With scalar-relativistic PBE0, we obtain for an isolated neutral Ge–W atom pair (lowest-energy state found, with respect to the isolated atoms) (remark: not checked against measurements; lacks spin-orbit coupling, which matters here) a pair interaction energy at an interatomic distance of 1 Å of 178.1 eV, a pair interaction energy at an interatomic distance of 1.1 Å of 112.7 eV, a pair interaction energy at an interatomic distance of 1.2 Å of 71.90 eV, a pair interaction energy at an interatomic distance of 1.3 Å of 46.00 eV, a pair interaction energy at an interatomic distance of 1.4 Å of 28.77 eV and a pair interaction energy at an interatomic distance of 1.5 Å of 17.51 eV.

With detailed balance with unit sticking on r2SCAN+rVV10//rev-vdW-DF2, we obtain for CH3Br adsorbed on Mo(110) (remark: the same calculation in rev-vdW-DF2 missed its lab check on binding energies) a base-10 logarithm of the desorption rate constant in s⁻¹ at 200 °C of 4.8, a base-10 logarithm of the desorption rate constant in s⁻¹ at 300 °C of 6.5 and a base-10 logarithm of the desorption rate constant in s⁻¹ at 400 °C of 7.7.